| Compound | Space group | System | Theory | Remark | Energy of formation [eV/atom] | experiment |
|---|---|---|---|---|---|---|
| GdAtBr2 | C2/m | - | r2SCAN+rVV10 | - | -1.83 | - |
| zirconium vanadium phosphide (ZrVP) | No. 62 | - | DFT-r2SCAN | - | -1.22 | - |
| strontium nickel oxide (Sr2NiO4) | No. 227 | - | DFT-r2SCAN | - | -1.79 | - |
| Tl2ZrSeS2 | P21/m | - | r2SCAN+rVV10 | - | -1.14 | - |
| lithium vanadium sulfide (LiVS2) | No. 164 | - | DFT-r2SCAN | - | -1.37 | - |
| ZrFeP0.75Si0.25 | No. 62 | configurationally random alloy | DFT-r2SCAN | - | -0.94 | - |
| Sr2Cu0.75Pd0.25O3 | No. 71 | configurationally random alloy | DFT-r2SCAN | - | -2.31 | - |
| GeS1.25Se0.75 | No. 43 | configurationally random alloy | r2SCAN+rVV10 | - | -0.35 | - |
| Cd0.257Pb0.743Te | No. 225 | configurationally random alloy | r2SCAN+rVV10 | The semilocal gap was 0.16 eV narrower at other k-points than at the end members' valleys, so the gap is too wide by about that | -0.46 | - |
| Mo0.75Nb2.25B2 | No. 127 | configurationally random alloy | DFT-r2SCAN | - | -0.66 | - |
| V2Te | P4/nmm | - | r2SCAN+rVV10 | - | -0.20 | - |
| Dy3AgGeS7 | No. 173 | - | DFT-r2SCAN | - | -1.62 | - |
| Rh0.133Al0.867P | No. 216 | configurationally random alloy | DFT-r2SCAN | - | -0.62 | - |
| weberite-type Gd3NbO7 | No. 63 | - | DFT-r2SCAN | - | -3.56 | - |
| V2.5Mn2.5SiB2 | No. 140 | configurationally random alloy | DFT-r2SCAN | - | -0.54 | - |
| CuGeO3 | P21/c | - | DFT-r2SCAN | - | -1.32 | - |
| Pt0.05Mo0.95S2 | No. 160 | configurationally random alloy | r2SCAN+rVV10 | - | -0.91 | - |
| CaAu3Ga | Pa-3 | - | DFT-r2SCAN | - | -0.61 | - |
| BiSb3Te6 | No. 8 | - | r2SCAN+rVV10 | - | -0.17 | - |
| Nb0.048Pt0.952Se2 | No. 164 | configurationally random alloy | r2SCAN+rVV10 | - | -0.45 | - |
| calcium bismuth oxide (Ca3BiO6) | No. 148 | - | DFT-r2SCAN | - | -2.25 | - |
| Cd3SnCl8 | R-3m | - | r2SCAN+rVV10 | - | -1.34 | - |
| Ge0.633Pt0.367Te | Fm-3m | random alloy | r2SCAN+rVV10 | - | -0.07 | - |
| Cu3Au-type Pt3Pb | - | - | DFT-r2SCAN | - | -0.12 | - |
| Y0.625Sc0.375VO4 | No. 141 | configurationally random alloy | DFT-r2SCAN | - | -3.23 | - |
| C2H6Ag2N12 | No. 15 | - | r2SCAN+rVV10 | - | 0.13 | - |
| Ru0.5Bi1.5Te3 | No. 166 | configurationally random alloy | r2SCAN+rVV10 | - | -0.16 | - |
| barium vanadium oxide (Ba8V7O22) | No. 12 | - | r2SCAN+U | - | -2.96 | - |
| monoclinic CuF2 | No. 14 | - | DFT-r2SCAN | - | -1.83 | formation enthalpy -542.7 kJ/mol (298 K) |
| W3.75Cr1.25Si3 | No. 140 | configurationally random alloy | DFT-r2SCAN | - | -0.17 | - |
| Ba2LaNb0.75Bi0.25O6 | No. 12 | configurationally random alloy | DFT-r2SCAN | - | -3.12 | - |
| BaTeO3 | No. 11 | - | DFT-r2SCAN | - | -2.10 | - |